{"formula": "O₃* dissociation to O₂* + O* on C₂H₅/Ru(0001) with 2.9 C₂H₅ species/nm²", "case": "1.02 nm² cell", "xc": "RPBE//rev-vdW-DF2", "remark": "the layer rearranges into a higher form than its reference, and a lower one may exist; the search may have missed a lower arrangement of the layer; no saddle, as the path falls straight to the products; a reactant or product has no intact minimum", "maximum energy along the proposed reaction path, relative to the gas-phase reactant [eV]": -2.11}
{"formula": "amorphous HfO₂ surface with F at an areal density of 6.7 atoms/nm²", "case": "C atom (bonded to 2 C and O) of intact adsorbed hexafluoroacetylacetone (enol), coverage 0.84 per nm²", "xc": "PBEsol ΔSCF on r2SCAN+rVV10 geometries", "remark": "its lab check passed, but had no case like this; one small patch, and a learned potential made the glass; the surface is metastable, as it has a lower form; a bond of the surface opens", "C 1s BE (vs. E_vac of the adsorbate-free surface, one-point calibration to experiment) [eV]": 292.70}
{"formula": "zinc-blende SiGe", "case": "P_Ge-Va_Si associate, an ordered alloy, net spin 2 μB at charge -1 and 1 μB at charge -2", "xc": "r²SCAN", "remark": "the spin is unsure; such values missed their lab check", "emission linewidth at 0 K for hole capture by the -2 charge state [eV]": 0.10}
{"formula": "cubic C", "sg": "No. 227", "case": "Ge_C-Cᵢ associate, charge -1, spin 1/2, about Cs symmetry, nucleus: Ge with 5 C at 1.80 to 2.08 Å, part of the defect, 2.43 Å from the atom with the most spin", "xc": "PBEsol on HSE06 geometries", "⁷³Ge quadrupolar coupling constant [MHz]": 22.3, "site spin magnetisation (Voronoi-cell integration) [electrons]": 0.002}
{"formula": "nitrogen on the oxygen site near the interface of a-Al₂O₃ on a-InGaZnO₄", "case": "0.4 Å into the amorphous Al2O3 from interface 2, at a site bonded to 2 Al + 2 In", "xc": "HSE06", "remark": "one site in one model; includes a wider rearrangement of the stack; this method missed its lab check", "effective U for charge state +1 [eV]": -0.04, "effective U for charge state 0 [eV]": -0.38}
{"formula": "a-InGaZnO (In:Ga:Zn = 4:1:1)", "case": "O atom (bonded to 1 In and 2 Ga; to 1 In and 3 Ga without the defect; 3.85 Å from the defect) at interstitial H (charge -1; as a hydroxyl; nearest metals In at 2.6 Å, In at 2.6 Å, In at 2.7 Å, Ga at 3.1 Å and In at 3.1 Å)", "xc": "r²SCAN", "remark": "such values missed their lab check; a learned potential made the glass; metals trap two of the electrons, and in HSE06 such forms are almost never as stable as charge +1; includes a lasting rearrangement of the glass", "¹⁷O C_Q [MHz]": 5.19, "EFG asymmetry parameter η": 0.85}
{"formula": "amorphous GaZnO_x (Ga/Zn = 5/1)", "case": "O atom (bonded to 3 Ga; 3.18 Å from the defect) at interstitial H (charge -1; as a hydroxyl; nearest metals Ga at 2.2 Å, Zn at 2.5 Å, Ga at 2.5 Å, Ga at 2.7 Å and Ga at 3.1 Å)", "xc": "r²SCAN", "remark": "not checked against measurements; a learned potential made the glass; metals trap two of the electrons; includes a lasting rearrangement of the glass; without the cell's charged background, about 0.2 eV higher per unit of positive charge; with the core hole its sign may differ", "initial-state O 1s core-level shift (CLS) from the mean O binding energy in the defect-free film [eV]": -0.52, "initial-state ΔBE(O 1s) vs. the same atom without the defect [eV]": -0.15}
{"formula": "(101) surface of α-cristobalite SiO₂ with 4.9 Q³ silanols/nm²", "case": "band of the bend of OH bonded to Mg and Si (the higher in wavenumber of 2 such; one mode per cell) at the reacting site after the step Mg-O-H* + HfCl4 → Mg-O-HfCl3* + HCl (earlier: MgCp2 binds at O-H and loses Cp as CpH, then H2O replaces the grafted group's Cp with OH, releasing CpH), 1.6 nm² cell", "xc": "r2SCAN+rVV10", "remark": "such values missed their lab check in r2SCAN+rVV10; the product may have lower forms", "harmonic normal-mode frequency [cm⁻¹]": 1046}
{"formula": "PSG with a cation fraction P/(P + Si) of 1/9 (model Si₃₂P₄O₇₄)", "case": "reaction P-O + HBr → P-Br + H-O of one molecule with one P-O bond, at one 1.56 Å bond picked as typical, with the attacked P bonded to 4 O, and the leaving O to 1 P and 1 Si at an angle of 127° to the bond, with the molecule beside it, before it reacts", "xc": "r2SCAN+rVV10", "remark": "the glass is a bond-switching model", "Bader charge on the attacked P atom [e]": 3.76, "Bader charge of the leaving oxygen [e]": -1.60, "AIM charge on the bromine atom from the reactant molecule [e]": -0.10, "AIM charge on the hydrogen atom being transferred [e]": 0.13}
{"formula": "Mo atom inserted into amorphous ZrSiO₄", "case": "charge 0, mean over cells", "xc": "r2SCAN+rVV10 on r2SCAN geometries", "remark": "not checked against measurements; a learned potential made the glass; charge or spin leaves the guest in some cells", "barrier for 10 Å migration out of its deepest site [eV]": 2.29}
{"formula": "fluorinated MgO(111), with 13.1 bridging F per nm², after adsorbing 8.7 HF per nm²", "case": "removal of one surface atom as MgF2(g), 0.92 nm² cell", "xc": "HSE06//r2SCAN+rVV10", "remark": "not checked against measurements; a rebuilt layer, which a real surface needn't reach; an upper bound", "ΔE_removal at the most favorable site found, with any ligands drawn from the surface [eV]": 4.57}
{"formula": "CN/Mo₃Si(110) (Si-terminated, Si precoverage 17.7 nm⁻²)", "case": "1.35 nm² cell", "xc": "rev-vdW-DF2", "remark": "the surface itself rearranges; the search may have missed a lower arrangement of the layer", "q_Bader(ads) [e]": -3.05, "ΔΦ_ads [eV]": -0.05, "largest harmonic frequency of the adsorbed species [cm⁻¹]": 974}
{"formula": "BP on MoSSe (S-Mo-Se from the bottom) in AbA Ca stacking", "case": "sites lettered from the bottom, anions in capitals, strained to a common lattice", "xc": "rev-vdW-DF2 with spin-orbit coupling", "remark": "not checked against measurements", "valence band edge Ev(K) relative to the vacuum above the top surface [eV]": -5.143, "contribution of layer 1 from the bottom to the valence band maximum [%]": 79, "contribution of layer 2 from the bottom to the valence band maximum [%]": 21, "K-valley conduction band edge Ec relative to the vacuum level on the upper side [eV]": -4.390, "projected weight of the lowest-energy conduction band state on layer 1 from the bottom [%]": 7, "projected weight of the lowest-energy conduction band state on layer 2 from the bottom [%]": 93}
{"formula": "the aqueous cleavage of the Si-Si bond of Si(SiH3)F2-SiH3 (a cluster model of silicon) by F⁻", "case": "1 further explicit water, etchant at 1 mol/L, associative path", "xc": "ωB97M-V/SMD//B3LYP-D4", "remark": "this method missed its lab check; no saddle was found, so a constrained structure stands in for it; in ωB97M-V/SMD it lies below a neighboring minimum, so is no barrier from that side; with so few waters the separated reactants lie too high, so the etchant seems too reactive", "Gibbs energy of activation Δ‡G for TS1 measured from the isolated reactants (formation of the Si-F bond, 25 °C) [kJ mol⁻¹]": 25.6, "Gibbs free energy of TS2 (Si–Si bond cleavage) relative to the separated reactants at 25 °C [kJ mol⁻¹]": 0.6}
{"formula": "bulk InP (F-43m) in which 3.12% of the indium sites are occupied by scandium (impurity density 6.1×10²⁰ cm⁻³)", "case": "periodic array of neutral dopants, at the undoped r2SCAN+rVV10 lattice, no spin-orbit coupling", "xc": "HSE06 on r2SCAN geometries", "remark": "not checked against measurements", "ΔE_VBM (doped minus undoped, host cores aligned) [eV]": -0.069, "remaining spectral weight at the top of the valence band [%]": 96, "Sc contribution to the valence band maximum [%]": 2.2, "doping-induced conduction band edge shift (aligned at the host cores) [eV]": 0.063, "unfolded weight at the conduction band edge Ec [%]": 96, "scandium character of the conduction band edge [%]": 0.2}
{"formula": "a-InGaZnO (In:Ga:Zn = 2:3:1)", "case": "O atom (of a hydroxyl; neighbours Ga at 1.88 Å (which has 4 O), In at 2.15 Å (6 O); H at 0.975 Å; 0.98 Å from the defect) at interstitial H (charge +1; as a hydroxyl; nearest metals Ga at 2.4 Å, Ga at 2.6 Å, In at 2.7 Å, Ga at 2.8 Å and Ga at 3.0 Å), 1 eV broadening, energy scale calibrated to ZnO's measured peak", "xc": "r2SCAN with half a core hole", "remark": "not checked against measurements; a learned potential made the glass", "cross section at the 1st of 2 maxima in the O K-edge NEXAFS spectrum [Mb]": 1.06, "cross section at the 2nd of 2 maxima in the O K-edge NEXAFS [Mb]": 1.61}
{"formula": "rutile SnO₂", "sg": "No. 136", "case": "Ag_Sn, charge -1, spin 1, about D2h symmetry, nucleus: Sn with 6 O at 2.06 to 2.07 Å, 5.86 Å from the atom with the most spin, mean of 12 alike", "xc": "HSE06", "remark": "the isotropic part lacks core polarization", "isotropic ¹¹⁹Sn hyperfine coupling constant A_iso [MHz]": 3.78, "anisotropic ¹¹⁹Sn hyperfine coupling constant b (A∥ = a + 2b) [MHz]": -0.16}
{"formula": "HfO₂/SiO₂/strained-Si₀.₇₅Ge₀.₂₅(001) stack (Si in-plane lattice parameter)", "case": "Si atom (bonded to 1 H at 1.48 Å, 2 Si at 2.35 Å and 1 Ge at 2.39 Å; bonded to the added H; 1.6 Å into the Si0.75Ge0.25 from the Si0.75Ge0.25/SiO2 interface at the channel's upper face) at a Si vacancy with added 2 H (charge -1; spin moment 1 μB; 2.5 Å into the Si0.75Ge0.25 from the Si0.75Ge0.25/SiO2 interface at the channel's upper face) in a stack", "xc": "HSE06", "remark": "one small model of the interface; the alloy is an ordered stand-in", "silicon partial atomic charge (IAO scheme, ground state) [e]": -0.06}
{"formula": "bixbyite In₂O₃", "case": "Sn_In-Va_In associate, on the In site with 6 O neighbours at a mean 2.18 Å and the In site with 6 O neighbours at a mean 2.19 Å, net spin 1 μB at charge +1 and 0 μB at charge 0", "xc": "HSE06", "remark": "one charge is never the lowest (negative U); a lower electronic state was found; the host also self-traps holes; such barriers missed their lab check, and real ones can be far lower", "Marcus barrier for hole capture in charge state 0 [eV]": 0.04}
{"formula": "interstitial O near the interface of Al2O3 on GaN(0001)", "case": "2.2 Å into the GaN from interface 1, the Ga face, (0001), of GaN against Al2O3, bonded to 4 Ga at charge +2, bonded to 3 Ga at charge -2", "xc": "HISS", "remark": "one site in one model; includes a wider rearrangement of the stack; the defect moves or rebonds away from this site; its depth differs with its charge; the same calculation in HSE06 missed its lab check", "defect transition level (+2/+1) above EV of GaN [eV]": 1.42, "defect transition level (+1/0) above EV of GaN [eV]": 2.28}
{"formula": "Si3Ge (P-4m2) with N on 1.56% of the Ge sites (1.9×10²⁰ cm⁻³)", "case": "ordered alloy, periodic array of neutral dopants, at the undoped r2SCAN lattice, site symmetry m, no spin-orbit coupling", "xc": "LAK on r2SCAN geometries", "remark": "not checked against measurements; another form is close in energy, and other methods may prefer it", "energy of the lowest majority-spin VBM-derived level relative to the undoped VBM [eV]": -0.023, "weight of the valence band maximum (VBM) state in its lowest split level, majority spin [%]": 61, "shift of the second-lowest majority-spin VBM-derived level upon doping [eV]": 0.048, "spectral weight of the second-lowest majority-spin level derived from the valence-band edge [%]": 31}
{"formula": "amorphous InGaZnO₄", "case": "Ga atom (bonded to 4 O; 3.90 Å from the defect) at an O vacancy holding one H (charge -1; as H on metal; the missing O was bonded to 2 Ga and 1 Zn; nearest metals Ga at 1.5 Å, Ga at 1.5 Å, Zn at 2.0 Å, Zn at 3.8 Å and In at 3.8 Å)", "xc": "r²SCAN", "remark": "not checked against measurements; a learned potential made the glass; metals trap two of the electrons, and in HSE06 such forms are almost never as stable as charge +1; without the cell's charged background, about 0.2 eV higher per unit of positive charge; with the core hole its sign may differ", "initial-state Ga 1s core-level shift (CLS) from the mean Ga binding energy in the defect-free film [eV]": -0.02, "initial-state ΔBE(Ga 1s) vs. the same atom without the defect [eV]": 0.00}
{"formula": "pristine Co(0001)", "case": "Pt atom (bonded to 7 C) of intact adsorbed Pt(MeCp)Me3, coverage 1.19 per nm²", "xc": "r2SCAN ΔSCF on r2SCAN+rVV10 geometries", "remark": "not checked against measurements; at best metastable, as a reacted form is lower; a charge-transfer final state, so the main line may lie higher; less sure for a transition metal in a compound", "core-level Pt 4f7/2 binding-energy shift (relative to Pt bonded to 8 C in gaseous Pt(MeCp)Me3, after adding the adsorbate-free surface's work function) [eV]": -0.47, "final-state (screening) part of the Pt 4f7/2 shift (relative to Pt bonded to 8 C in gaseous Pt(MeCp)Me3, after adding the adsorbate-free surface's work function) [eV]": -2.07}
{"formula": "reaction Al(CH3CH(CH2)CH3)* → Al* + CH3CH(CH2)CH3* on Al/Cu-terminated η2-CuAl(001) (axes b < c < a)", "xc": "rev-vdW-DF2", "remark": "the barrier may be too low, as DFT didn't follow the whole path", "dTS(Al-C), breaking bond [Å]": 2.63, "transition-state imaginary-mode wavenumber with immobile slab atoms, sign dropped [cm⁻¹]": 16, "net atomic Bader charges summed over the adsorbate in the transition state [e]": -0.49, "ZPE correction to the forward barrier [eV]": -0.03}